Relaxed structures from a DFT study of interstitial H near the interface of SiO2 on Si(110)

They can include metastable forms and reference structures, such as a clean host or a free molecule. Learned potentials proposed many of the starting structures, and made any amorphous part.

A periodic cell (H7O73Si152, net moment 1 μB), relaxed in r2SCAN:
232
Lattice="10.8886 0 0 0 11.5491 0 -0.1241 0.8352 31.0585" pbc="T T T"
Si 1.527 4.098 0.53
Si 1.508 0.317 0.607
Si 7.935 2.159 0.622
Si 7.97 6.077 0.639
Si 2.87 6.05 0.672
Si 1.437 7.9 0.683
Si 2.729 9.868 0.702
Si 2.916 2.202 0.762
Si 6.678 4.132 0.847
Si 8.082 9.926 0.814
Si 6.643 0.208 0.852
Si 6.702 8.034 0.859
Si 9.513 2.2 2.427
Si 0.04 4.115 2.433
Si 9.529 6.039 2.448
Si 0.025 0.299 2.49
Si 0.005 7.956 2.562
Si 9.557 9.908 2.622
Si 4.075 6.041 2.691
Si 4.001 9.883 2.688
Si 5.351 0.251 2.771
Si 4.054 2.207 2.787
Si 5.403 4.118 2.778
Si 5.39 7.992 2.772
Si 8.192 2.195 4.443
Si 1.302 0.281 4.503
Si 1.295 4.127 4.472
Si 8.195 6.04 4.452
Si 1.308 7.963 4.536
Si 6.825 0.27 4.577
Si 2.642 2.205 4.615
Si 6.842 4.12 4.591
Si 2.663 6.042 4.553
Si 6.836 7.969 4.595
Si 2.645 9.896 4.576
Si 8.188 9.899 4.552
Si 10.86 0.273 6.448
Si 9.505 2.195 6.411
Si 10.854 4.126 6.419
Si 9.502 6.05 6.422
Si 5.432 0.275 6.478
Si 4.065 2.202 6.485
Si 5.44 4.121 6.483
Si 4.066 6.041 6.454
Si 5.432 7.969 6.486
Si 10.861 7.967 6.471
Si 4.063 9.897 6.466
Si 9.512 9.896 6.486
Si 8.142 2.197 8.346
Si 1.341 4.123 8.346
Si 1.349 0.272 8.37
Si 6.781 0.272 8.4
Si 2.705 2.2 8.393
Si 6.785 4.122 8.402
Si 2.71 6.044 8.378
Si 8.138 6.051 8.353
Si 1.351 7.969 8.386
Si 6.776 7.972 8.416
Si 2.712 9.896 8.399
Si 8.138 9.895 8.396
Si 4.061 2.198 10.31
Si 9.508 2.194 10.269
Si -0.025 4.126 10.27
Si 5.423 4.123 10.319
Si 4.065 6.048 10.305
Si 9.506 6.053 10.272
Si -0.011 7.971 10.314
Si 5.423 7.973 10.344
Si 4.063 9.896 10.334
Si 9.513 9.892 10.306
Si -0.018 11.818 10.294
Si 5.421 11.821 10.32
Si 2.683 2.196 12.21
Si 8.144 2.192 12.194
Si 1.335 4.13 12.196
Si 6.79 4.124 12.231
Si 2.704 6.051 12.22
Si 8.148 6.054 12.2
Si 8.16 9.893 12.232
Si 1.335 11.813 12.228
Si 6.79 11.808 12.231
Si 1.344 7.976 12.252
Si 6.787 7.982 12.271
Si 2.705 9.899 12.265
Si 4.07 2.18 14.099
Si 9.524 2.188 14.094
Si -0.026 4.122 14.115
Si 5.412 4.111 14.144
Si 4.085 6.069 14.127
Si 9.509 6.063 14.114
Si 5.421 11.819 14.149
Si -0.011 7.975 14.187
Si 5.421 7.994 14.209
Si 4.04 9.901 14.221
Si 9.506 9.885 14.164
Si -0.02 11.81 14.157
Si 1.454 4.105 15.946
Si 2.754 2.156 16.031
Si 8.217 2.195 16.029
Si 6.809 4.101 16.033
Si 2.71 6.065 16.018
Si 8.089 6.061 15.982
Si 8.097 9.899 16.056
Si 1.316 11.838 16.104
Si 6.798 11.845 16.054
Si 1.294 7.966 16.165
Si 6.713 7.989 16.192
Si 2.668 9.893 16.175
Si 0.167 4.192 17.846
Si 9.498 5.94 17.819
Si 4.17 2.175 17.878
Si 9.635 2.324 17.934
Si 4.033 5.979 17.943
Si 5.464 4.108 17.966
Si 10.687 7.96 18.036
Si 9.416 9.961 17.979
Si 5.459 11.784 17.989
Si -0.043 11.818 18.052
Si 5.284 7.932 18.155
Si 3.99 9.968 18.159
O 8.598 2.755 19.148
O 8.582 5.505 19.133
O 0.99 4.343 19.285
O 3.103 5.928 19.301
O 6.407 11.716 19.335
O 6.359 4.111 19.361
O 8.514 10.097 19.362
O 0.874 11.613 19.409
O 6.069 7.652 19.599
O 3.144 10.287 19.552
Si 7.94 4.13 19.709
Si 1.91 5.322 20.199
H 3.999 2.774 20.26
Si 0.314 7.926 20.323
Si 7.404 10.848 20.264
Si 1.788 10.676 20.37
O 1.075 6.563 20.814
O 1.084 9.281 20.785
H 9.883 7.94 20.98
Si 6.081 8.174 21.125
O 6.624 9.699 21.098
O 8.231 4.12 21.274
O 8.05 11.89 21.316
O 2.525 4.46 21.427
Si 3.679 3.316 21.591
O 2.003 11.51 21.728
O 4.598 8.198 21.795
O 6.959 7.199 22.097
O 4.997 4.004 22.248
O 3.169 2.11 22.531
Si 8.692 4.588 22.732
Si 7.67 0.833 22.812
O 6.559 2 22.82
O 9.162 6.147 22.795
Si 2.094 0.993 22.977
O 9.942 3.714 23.232
Si 8.085 7.263 23.281
O 0.687 1.677 23.386
Si 6.032 3.429 23.361
Si 4.42 8.322 23.403
O 8.397 8.858 23.448
O 9.007 1.282 23.571
O 7.336 4.364 23.616
O 6.998 11.155 23.588
H 2.551 4.723 23.688
O 3.182 9.269 23.776
Si 10.205 2.287 23.957
O 4.098 6.848 24.028
O 5.801 8.909 24.03
Si 7.207 9.698 24.205
O 2.637 11.757 24.285
O 2.551 4.063 24.387
O 0.751 10.032 24.624
O 5.199 3.336 24.74
H 0.332 9.171 24.69
O 7.834 6.841 24.847
Si 2.347 10.24 24.773
Si 3.804 3.836 25.393
O 10.134 2.524 25.567
Si 3.645 6.716 25.588
O 2.04 6.981 25.684
O 7.565 9.899 25.769
O 10.31 7.147 25.918
O 9.09 4.873 26.123
Si 8.826 6.468 26.078
O 4.06 5.261 26.153
H 6.737 0.724 26.268
O 2.826 9.998 26.307
O 3.329 2.668 26.388
O 4.42 7.886 26.372
Si 9.471 3.425 26.738
Si 0.819 7.016 26.74
Si 6.768 10.904 26.779
O 5.272 10.357 26.951
Si 4.073 9.308 27.071
O 8.126 2.793 27.397
O 8.154 7.024 27.434
O 1.374 1.283 27.585
O 0.894 5.714 27.664
O 1.003 8.267 27.73
Si 2.654 2.248 27.774
O 10.473 3.559 28.007
O 7.464 10.862 28.239
O 9.856 12.013 28.342
O 2.168 3.59 28.549
O 9.669 9.41 28.508
Si 0.791 4.434 28.621
O 3.871 8.915 28.631
O 3.717 1.434 28.689
O 7.347 4.939 28.698
O 5.924 2.8 28.844
Si 7.439 3.341 28.761
Si 7.415 6.538 28.78
Si 0.531 12.105 28.754
O 5.914 7.148 28.858
Si 0.339 9.163 28.878
O 1.098 10.595 28.935
Si 8.92 10.797 28.886
Si 4.768 8.001 29.63
Si 4.812 2.029 29.715
O 8.295 2.909 30.084
O 8.297 6.959 30.087
O 0.657 1.319 30.181
O 0.544 4.865 30.162
O 0.445 8.505 30.347
O 3.764 7.003 30.423
O 8.85 10.889 30.493
O 5.541 0.87 30.571
O 5.526 8.996 30.649
H 3.545 10.694 30.617
O 4.036 3.031 30.724
H 5.597 5.035 30.772

A periodic cell (H7O73Si152, net moment 1 μB), relaxed in r2SCAN:
232
Lattice="10.8886 0 0 0 11.5491 0 -0.1241 0.8352 31.0585" pbc="T T T"
Si 1.525 4.092 0.531
Si 1.506 0.311 0.61
Si 7.929 2.152 0.626
Si 7.963 6.076 0.637
Si 2.869 6.041 0.68
Si 1.44 7.893 0.669
Si 2.728 9.863 0.702
Si 6.632 0.202 0.833
Si 2.91 2.195 0.765
Si 6.676 4.127 0.846
Si 8.075 9.92 0.805
Si 6.692 8.03 0.856
Si 9.506 2.193 2.43
Si 0.033 4.109 2.431
Si 9.523 6.033 2.447
Si 0.017 0.291 2.489
Si -0.002 7.952 2.548
Si 9.546 9.902 2.619
Si 4.074 6.035 2.697
Si 3.996 9.877 2.691
Si 5.349 0.243 2.762
Si 4.055 2.201 2.787
Si 5.404 4.113 2.78
Si 5.386 7.988 2.773
Si 8.188 2.188 4.447
Si 1.297 0.275 4.503
Si 1.29 4.119 4.471
Si 8.192 6.035 4.454
Si 1.301 7.957 4.529
Si 6.82 0.263 4.575
Si 2.639 2.199 4.616
Si 6.839 4.114 4.595
Si 2.657 6.036 4.555
Si 6.832 7.963 4.596
Si 2.639 9.89 4.577
Si 8.184 9.893 4.554
Si 9.501 2.188 6.416
Si 10.852 4.118 6.422
Si 9.499 6.043 6.425
Si 5.427 0.268 6.477
Si 10.858 0.267 6.452
Si 4.06 2.195 6.491
Si 5.435 4.115 6.487
Si 4.06 6.035 6.458
Si 5.428 7.962 6.489
Si 10.858 7.961 6.469
Si 4.058 9.89 6.468
Si 9.509 9.889 6.488
Si 1.346 0.265 8.375
Si 6.775 0.265 8.402
Si 2.703 2.193 8.406
Si 8.137 2.19 8.35
Si 1.338 4.116 8.352
Si 6.779 4.115 8.409
Si 2.707 6.038 8.384
Si 8.134 6.043 8.357
Si 1.347 7.962 8.387
Si 6.772 7.965 8.419
Si 2.708 9.889 8.402
Si 8.134 9.889 8.399
Si 4.056 2.19 10.329
Si 9.505 2.187 10.272
Si -0.027 4.119 10.276
Si 5.419 4.116 10.33
Si 4.06 6.041 10.314
Si 9.502 6.045 10.278
Si -0.015 7.964 10.315
Si 5.42 7.966 10.35
Si 4.058 9.888 10.34
Si 9.51 9.886 10.31
Si -0.021 11.812 10.3
Si 5.417 11.813 10.324
Si 2.68 2.189 12.237
Si 8.143 2.185 12.198
Si 1.33 4.123 12.207
Si 6.788 4.117 12.241
Si 2.698 6.044 12.23
Si 8.147 6.046 12.207
Si 8.159 9.887 12.236
Si 1.33 11.806 12.237
Si 6.789 11.802 12.234
Si 1.335 7.967 12.258
Si 6.786 7.975 12.276
Si 2.699 9.89 12.272
Si 4.069 2.173 14.131
Si 9.52 2.182 14.101
Si -0.027 4.114 14.129
Si 4.083 6.059 14.137
Si 9.5 6.051 14.127
Si 5.419 11.812 14.15
Si 5.412 4.103 14.157
Si -0.02 7.967 14.196
Si 5.418 7.985 14.212
Si 4.038 9.894 14.225
Si 9.499 9.882 14.174
Si -0.022 11.806 14.169
Si 8.209 2.189 16.032
Si 1.457 4.096 15.962
Si 8.074 6.042 15.995
Si 2.715 6.055 16.033
Si 2.77 2.155 16.074
Si 6.784 4.085 16.065
Si 8.079 9.897 16.058
Si 1.323 11.838 16.113
Si 6.782 11.844 16.062
Si 1.302 7.958 16.163
Si 6.706 7.979 16.195
Si 2.671 9.889 16.181
Si 9.501 5.928 17.818
Si 9.631 2.318 17.935
Si 0.172 4.18 17.863
Si 4.118 2.172 18.021
Si 5.454 4.101 18.021
Si 4.029 5.975 17.971
Si 10.681 7.953 18.012
Si 9.417 9.952 17.962
Si -0.049 11.811 18.05
Si 5.457 11.788 18.008
Si 5.284 7.929 18.161
Si 3.991 9.965 18.169
O 8.583 2.751 19.139
O 8.589 5.506 19.137
H 3.212 2.178 19.209
O 1.001 4.32 19.3
O 3.088 5.939 19.322
O 6.432 11.7 19.335
O 6.366 4.127 19.405
O 8.533 10.074 19.356
O 0.858 11.6 19.412
O 6.092 7.655 19.592
O 3.129 10.277 19.555
Si 7.952 4.131 19.719
Si 1.9 5.319 20.213
Si 0.276 7.915 20.298
Si 7.433 10.834 20.26
Si 1.767 10.653 20.366
O 1.023 6.55 20.789
O 1.058 9.257 20.768
H 9.839 7.939 20.945
Si 6.106 8.171 21.12
O 6.657 9.693 21.105
O 8.293 4.111 21.273
O 8.097 11.874 21.304
O 2.501 4.506 21.461
O 1.96 11.451 21.748
O 4.622 8.208 21.785
O 6.977 7.19 22.092
O 3.105 2.095 22.369
O 4.959 3.976 22.36
Si 3.363 3.683 22.523
Si 8.737 4.588 22.731
Si 7.71 0.824 22.794
O 6.615 2.005 22.785
O 9.189 6.152 22.799
Si 2.097 0.973 22.95
O 9.983 3.714 23.244
Si 8.1 7.26 23.277
H 0.601 7.564 23.27
O 0.721 1.682 23.432
Si 6.091 3.405 23.385
Si 4.444 8.329 23.392
O 8.416 8.854 23.441
O 9.042 1.272 23.562
O 7.379 4.363 23.607
O 7.026 11.158 23.577
O 3.2 9.271 23.761
Si 10.223 2.284 23.97
O 4.122 6.854 24
O 5.819 8.919 24.03
O 2.941 4.048 24.054
Si 7.231 9.702 24.198
H 0.423 9.218 24.348
O 2.707 11.777 24.257
O 0.79 10.061 24.631
O 5.347 3.261 24.828
O 7.825 6.837 24.838
Si 2.39 10.264 24.756
Si 3.9 3.791 25.345
Si 3.613 6.689 25.535
O 10.135 2.526 25.577
O 2.009 6.947 25.628
O 7.598 9.905 25.758
O 10.288 7.144 25.915
O 9.07 4.871 26.124
O 4.01 5.225 26.099
Si 8.809 6.467 26.076
O 3.261 2.674 26.304
O 2.865 10.022 26.29
H 6.702 12.248 26.281
O 4.37 7.841 26.367
Si 9.467 3.429 26.743
Si 0.809 7.027 26.708
Si 6.78 10.877 26.783
O 5.31 10.274 26.964
Si 4.072 9.272 27.065
O 8.131 2.786 27.407
O 8.132 7.031 27.427
O 1.371 1.292 27.573
Si 2.649 2.264 27.729
O 0.888 5.741 27.66
O 1.026 8.287 27.682
O 10.477 3.575 28.004
O 7.483 10.851 28.239
O 9.866 12.011 28.349
O 2.179 3.611 28.504
O 9.694 9.407 28.499
O 3.738 1.464 28.625
Si 0.8 4.452 28.605
O 3.855 8.891 28.627
O 7.373 4.941 28.707
Si 0.543 12.108 28.748
O 5.927 2.825 28.85
Si 7.449 3.343 28.77
Si 7.412 6.541 28.781
Si 0.369 9.164 28.849
O 5.903 7.132 28.86
O 1.119 10.6 28.92
Si 8.938 10.787 28.886
Si 4.757 7.986 29.629
Si 4.805 2.04 29.693
O 8.301 2.901 30.09
O 8.292 6.974 30.086
O 0.675 1.321 30.175
O 0.562 4.865 30.152
O 0.484 8.491 30.313
O 3.76 6.987 30.429
O 5.529 0.876 30.549
O 8.861 10.869 30.494
O 5.514 8.986 30.645
H 3.545 10.697 30.618
O 4.01 3.022 30.705
H 5.59 5.023 30.774

A periodic cell (H7O73Si152, charge +1), relaxed in r2SCAN:
232
Lattice="10.8886 0 0 0 11.5491 0 -0.1241 0.8352 31.0585" pbc="T T T"
Si 1.52 4.084 0.54
Si 1.503 0.309 0.605
Si 7.925 2.15 0.619
Si 7.959 6.073 0.632
Si 2.862 6.035 0.676
Si 1.438 7.89 0.662
Si 2.724 9.86 0.692
Si 6.629 0.2 0.827
Si 2.907 2.192 0.767
Si 6.672 4.124 0.839
Si 8.07 9.918 0.8
Si 6.689 8.027 0.853
Si 9.503 2.189 2.423
Si 0.027 4.105 2.432
Si 9.52 6.03 2.44
Si 0.013 0.288 2.482
Si -0.006 7.949 2.539
Si 9.543 9.899 2.613
Si 4.07 6.031 2.691
Si 3.992 9.874 2.682
Si 5.346 0.238 2.756
Si 4.055 2.196 2.785
Si 5.399 4.11 2.773
Si 5.381 7.984 2.768
Si 8.183 2.184 4.436
Si 8.187 6.032 4.445
Si 1.294 0.271 4.494
Si 1.288 4.116 4.466
Si 2.652 6.033 4.547
Si 1.298 7.954 4.517
Si 8.18 9.889 4.546
Si 6.818 0.259 4.566
Si 2.635 2.195 4.609
Si 6.836 4.11 4.585
Si 6.828 7.96 4.589
Si 2.634 9.886 4.567
Si 10.853 0.264 6.441
Si 9.498 2.184 6.403
Si 10.846 4.115 6.414
Si 4.058 6.032 6.446
Si 9.495 6.039 6.415
Si 5.422 0.265 6.465
Si 4.057 2.192 6.482
Si 5.431 4.111 6.475
Si 5.423 7.959 6.479
Si 10.852 7.957 6.456
Si 4.055 9.887 6.455
Si 9.506 9.886 6.479
Si 8.133 2.187 8.335
Si 1.335 4.112 8.34
Si 8.129 6.04 8.345
Si 1.343 0.262 8.362
Si 6.772 0.262 8.387
Si 2.698 2.189 8.394
Si 6.775 4.111 8.395
Si 2.702 6.034 8.369
Si 1.345 7.958 8.369
Si 6.769 7.962 8.408
Si 2.704 9.885 8.388
Si 8.129 9.886 8.388
Si 4.052 2.187 10.316
Si 9.502 2.184 10.254
Si -0.032 4.115 10.262
Si 5.413 4.111 10.314
Si 4.058 6.037 10.295
Si 9.499 6.041 10.263
Si -0.022 7.961 10.292
Si 5.416 7.963 10.337
Si 4.055 9.884 10.323
Si 9.507 9.883 10.298
Si -0.025 11.809 10.286
Si 5.411 11.81 10.306
Si 2.677 2.185 12.225
Si 8.138 2.181 12.176
Si 1.327 4.118 12.191
Si 6.783 4.111 12.224
Si 2.695 6.038 12.209
Si 8.139 6.04 12.19
Si 1.337 7.964 12.226
Si 8.152 9.883 12.223
Si 1.327 11.803 12.222
Si 6.785 11.799 12.213
Si 6.781 7.97 12.264
Si 2.696 9.887 12.253
Si 4.067 2.169 14.12
Si 9.513 2.177 14.078
Si -0.032 4.106 14.112
Si 5.41 4.099 14.141
Si 9.493 6.041 14.109
Si 4.083 6.054 14.111
Si -0.037 7.963 14.148
Si 5.417 11.807 14.127
Si 5.417 7.981 14.203
Si 4.038 9.891 14.203
Si 9.491 9.882 14.162
Si -0.028 11.804 14.151
Si 1.453 4.081 15.944
Si 8.195 2.183 16.002
Si 2.718 6.034 16.008
Si 8.069 6.041 15.981
Si 6.772 11.839 16.042
Si 2.775 2.146 16.068
Si 6.778 4.08 16.054
Si 1.332 7.956 16.076
Si 8.071 9.889 16.054
Si 1.314 11.84 16.096
Si 6.695 7.974 16.199
Si 2.674 9.902 16.164
Si 0.171 4.14 17.845
Si 9.492 5.875 17.808
Si 9.594 2.312 17.908
Si 4.029 5.962 17.942
Si 10.609 7.957 17.855
Si 4.12 2.165 18.018
Si 5.456 4.094 18.015
Si 9.396 9.992 17.974
Si -0.054 11.835 18.033
Si 5.467 11.786 17.995
Si 5.266 7.924 18.165
Si 3.989 9.972 18.152
O 8.556 2.749 19.114
O 8.591 5.503 19.139
H 3.22 2.17 19.213
O 0.982 4.251 19.303
O 3.055 5.913 19.286
O 6.464 11.681 19.302
O 6.356 4.142 19.405
O 8.553 10.038 19.392
O 0.843 11.647 19.41
O 3.108 10.29 19.542
O 6.045 7.649 19.608
Si 7.942 4.125 19.718
Si 0.729 7.91 19.903
Si 1.903 5.241 20.183
Si 1.766 10.717 20.348
Si 7.431 10.823 20.267
O 1.014 6.553 20.677
O 1.037 9.256 20.674
Si 6.056 8.179 21.134
O 6.626 9.694 21.095
O 8.309 4.092 21.262
O 8.093 11.869 21.299
O 2.47 4.52 21.482
O 4.569 8.241 21.789
O 1.913 11.431 21.765
O 6.921 7.194 22.103
O 3.068 2.091 22.326
O 4.933 3.973 22.343
Si 3.346 3.671 22.53
O 6.604 2.02 22.75
Si 8.723 4.606 22.719
O 9.155 6.18 22.74
Si 7.696 0.838 22.785
Si 2.068 0.984 22.955
H 0.764 8.056 23.096
O 9.969 3.747 23.257
Si 8.065 7.268 23.273
H 0.485 7.394 23.279
O 0.697 1.702 23.416
Si 6.076 3.412 23.367
Si 4.402 8.354 23.407
O 8.376 8.864 23.418
O 9.024 1.3 23.548
O 7.354 4.386 23.576
O 7.005 11.175 23.564
O 3.158 9.295 23.779
Si 10.204 2.307 23.972
O 4.088 6.871 23.995
O 5.786 8.943 24.024
O 2.926 4.022 24.058
Si 7.203 9.718 24.19
O 2.697 11.798 24.25
O 0.765 10.163 24.651
O 5.34 3.255 24.808
O 7.827 6.834 24.83
H 0.3 9.34 24.817
Si 2.37 10.298 24.788
Si 3.9 3.783 25.348
Si 3.601 6.689 25.538
O 10.124 2.532 25.576
O 1.997 6.921 25.647
O 7.587 9.918 25.744
O 10.284 7.157 25.914
O 9.072 4.877 26.12
O 4.02 5.224 26.082
Si 8.807 6.471 26.078
O 3.268 2.67 26.31
O 2.857 10.035 26.309
H 6.689 12.253 26.281
O 4.356 7.849 26.358
Si 9.457 3.432 26.748
Si 0.798 7.02 26.725
Si 6.772 10.883 26.784
O 5.305 10.272 26.96
Si 4.067 9.274 27.074
O 8.116 2.79 27.398
O 8.122 7.037 27.421
O 1.363 1.297 27.567
Si 2.641 2.266 27.734
O 0.85 5.751 27.693
O 1.021 8.304 27.665
O 10.466 3.568 28.007
O 7.479 10.851 28.235
O 9.859 12.014 28.345
O 2.169 3.62 28.495
O 9.691 9.41 28.489
O 3.726 1.464 28.631
Si 0.783 4.446 28.619
O 3.847 8.886 28.63
O 7.369 4.943 28.696
Si 0.536 12.113 28.745
O 5.913 2.829 28.842
Si 7.436 3.344 28.765
Si 7.404 6.542 28.777
Si 0.365 9.17 28.847
O 5.895 7.13 28.853
O 1.114 10.606 28.918
Si 8.935 10.789 28.884
Si 4.751 7.979 29.631
Si 4.798 2.042 29.693
O 8.29 2.9 30.082
O 8.286 6.974 30.08
O 0.671 1.327 30.17
O 0.546 4.844 30.167
O 0.484 8.486 30.303
O 3.754 6.978 30.425
O 5.526 0.877 30.544
O 8.859 10.865 30.491
O 5.508 8.98 30.645
H 3.544 10.696 30.611
O 4.005 3.025 30.705
H 5.587 5.021 30.767

A periodic cell (H7O73Si152, charge -1), relaxed in r2SCAN:
232
Lattice="10.8886 0 0 0 11.5491 0 -0.1241 0.8352 31.0585" pbc="T T T"
Si 1.52 4.085 0.522
Si 1.506 0.307 0.606
Si 7.929 2.147 0.621
Si 7.962 6.073 0.633
Si 2.865 6.033 0.678
Si 1.44 7.888 0.655
Si 2.728 9.859 0.698
Si 6.627 0.199 0.824
Si 2.908 2.192 0.76
Si 6.675 4.122 0.84
Si 8.072 9.918 0.797
Si 6.689 8.027 0.852
Si 9.502 2.189 2.428
Si 0.029 4.105 2.425
Si 9.519 6.03 2.443
Si 0.014 0.288 2.484
Si -0.004 7.949 2.533
Si 9.541 9.899 2.613
Si 4.069 6.031 2.694
Si 3.994 9.875 2.687
Si 5.347 0.241 2.755
Si 4.052 2.199 2.782
Si 5.402 4.111 2.774
Si 5.384 7.985 2.769
Si 8.184 2.187 4.446
Si 1.292 0.273 4.501
Si 1.285 4.118 4.468
Si 8.188 6.033 4.452
Si 1.296 7.956 4.515
Si 6.815 0.262 4.571
Si 2.636 2.197 4.612
Si 6.834 4.112 4.592
Si 2.653 6.035 4.553
Si 6.826 7.962 4.595
Si 2.636 9.888 4.573
Si 8.18 9.891 4.55
Si 9.496 2.188 6.416
Si 10.848 4.118 6.422
Si 9.493 6.043 6.425
Si 5.422 0.269 6.475
Si 10.854 0.267 6.452
Si 4.053 2.195 6.49
Si 5.43 4.114 6.484
Si 4.054 6.034 6.457
Si 5.423 7.961 6.489
Si 10.853 7.961 6.454
Si 4.052 9.89 6.466
Si 9.502 9.889 6.486
Si 1.339 0.265 8.378
Si 6.769 0.267 8.401
Si 2.697 2.194 8.407
Si 8.133 2.191 8.352
Si 1.331 4.117 8.355
Si 6.772 4.115 8.408
Si 2.702 6.039 8.384
Si 8.128 6.043 8.36
Si 1.34 7.963 8.369
Si 6.765 7.965 8.421
Si 2.704 9.889 8.401
Si 8.129 9.89 8.4
Si 4.047 2.192 10.333
Si 9.498 2.189 10.278
Si -0.033 4.121 10.283
Si 5.413 4.116 10.33
Si 4.053 6.041 10.317
Si 9.494 6.046 10.282
Si -0.02 7.964 10.292
Si 4.051 9.89 10.342
Si 9.502 9.885 10.312
Si -0.028 11.812 10.306
Si 5.41 11.816 10.325
Si 5.415 7.968 10.354
Si 2.67 2.19 12.242
Si 8.137 2.188 12.206
Si 1.322 4.126 12.217
Si 6.78 4.119 12.243
Si 2.691 6.049 12.233
Si 8.142 6.045 12.218
Si 1.325 7.97 12.227
Si 8.152 9.891 12.243
Si 1.32 11.807 12.247
Si 6.781 11.804 12.236
Si 6.78 7.976 12.283
Si 2.691 9.891 12.271
Si 4.065 2.175 14.133
Si 9.514 2.186 14.113
Si -0.032 4.12 14.146
Si 4.069 6.064 14.148
Si 9.494 6.061 14.141
Si 5.402 4.11 14.158
Si -0.016 7.972 14.159
Si 5.408 7.989 14.217
Si 4.023 9.897 14.232
Si 9.49 9.876 14.18
Si -0.032 11.805 14.183
Si 5.412 11.811 14.154
Si 8.198 2.194 16.045
Si 1.462 4.102 15.976
Si 2.678 6.089 16.029
Si 8.087 6.053 16.03
Si 2.767 2.154 16.077
Si 6.782 4.102 16.058
Si 8.098 9.887 16.091
Si 1.318 11.836 16.13
Si 6.788 11.831 16.06
Si 1.217 7.959 16.157
Si 6.705 7.981 16.194
Si 2.634 9.861 16.173
Si 9.553 6.028 17.835
Si 9.643 2.331 17.94
Si 0.156 4.222 17.865
Si 4.132 2.174 18.017
Si 5.438 4.129 18.008
Si 3.984 5.994 17.978
Si 9.48 9.856 17.974
Si 5.449 11.771 17.997
Si -0.037 7.948 18.141
Si 10.814 11.786 18.062
Si 5.264 7.931 18.15
Si 3.959 9.959 18.161
O 8.586 2.785 19.135
O 8.626 5.55 19.146
H 3.216 2.178 19.2
O 0.958 4.378 19.321
O 3.071 5.966 19.349
O 6.438 11.66 19.317
O 6.377 4.181 19.375
O 8.547 10.023 19.35
O 0.824 11.569 19.436
O 6.08 7.652 19.584
O 3.118 10.281 19.56
Si 7.964 4.179 19.691
Si 1.888 5.338 20.242
Si 7.452 10.8 20.23
Si 1.756 10.635 20.378
O 1.1 9.251 20.849
H 9.834 7.927 20.894
O 1.074 6.507 20.983
Si 6.107 8.166 21.106
O 6.672 9.68 21.11
O 8.262 4.137 21.263
Si 0.344 7.909 21.346
O 8.109 11.851 21.277
O 2.539 4.422 21.405
O 1.966 11.477 21.744
O 4.625 8.211 21.783
O 6.967 7.182 22.094
O 3.177 2.067 22.423
O 4.994 3.974 22.353
Si 3.399 3.667 22.504
Si 8.738 4.585 22.713
Si 7.736 0.812 22.761
O 6.644 1.996 22.775
O 9.187 6.148 22.808
H 0.384 7.975 22.829
Si 2.122 0.97 22.958
O 9.993 3.712 23.211
Si 8.09 7.254 23.273
O 0.757 1.706 23.439
Si 6.115 3.392 23.378
Si 4.453 8.328 23.386
O 8.416 8.846 23.441
O 9.08 1.256 23.519
O 7.403 4.345 23.622
O 7.054 11.161 23.573
O 3.199 9.257 23.76
Si 10.238 2.287 23.942
O 2.966 4.068 24.029
O 4.142 6.852 23.999
O 5.816 8.934 24.035
H 0.472 9.271 24.091
Si 7.237 9.703 24.19
O 2.691 11.75 24.272
O 0.796 9.947 24.697
O 5.359 3.245 24.818
O 7.81 6.834 24.836
Si 2.386 10.235 24.763
Si 3.913 3.787 25.321
Si 3.618 6.677 25.525
O 10.123 2.529 25.552
O 2.014 6.928 25.613
O 7.598 9.905 25.755
O 10.281 7.132 25.901
O 9.057 4.869 26.122
O 4.024 5.215 26.091
Si 8.803 6.465 26.065
O 3.259 2.672 26.278
O 2.876 10.02 26.299
H 6.672 12.236 26.276
O 4.366 7.826 26.371
Si 9.464 3.426 26.726
Si 0.807 7.029 26.682
Si 6.776 10.868 26.781
O 5.32 10.245 26.991
Si 4.071 9.256 27.07
O 8.135 2.778 27.403
O 8.132 7.031 27.422
O 1.377 1.292 27.561
Si 2.653 2.268 27.706
O 0.882 5.75 27.651
O 1.027 8.288 27.659
O 10.483 3.572 27.983
O 7.491 10.863 28.232
O 9.874 12.013 28.344
O 2.182 3.616 28.48
O 9.698 9.409 28.491
O 3.744 1.472 28.605
Si 0.801 4.455 28.585
O 3.843 8.871 28.631
O 7.386 4.938 28.704
Si 0.553 12.107 28.738
O 5.931 2.83 28.847
Si 7.457 3.339 28.765
Si 7.416 6.538 28.775
Si 0.375 9.162 28.83
O 5.904 7.121 28.859
O 1.126 10.598 28.905
Si 8.945 10.79 28.88
Si 4.755 7.972 29.629
Si 4.804 2.043 29.682
O 8.306 2.896 30.086
O 0.565 4.856 30.137
O 8.293 6.974 30.081
O 0.686 1.318 30.165
O 0.495 8.486 30.292
O 3.765 6.97 30.432
O 5.525 0.877 30.538
O 8.864 10.867 30.488
O 5.512 8.979 30.639
H 3.544 10.697 30.612
O 4.003 3.02 30.693
H 5.593 5.015 30.766
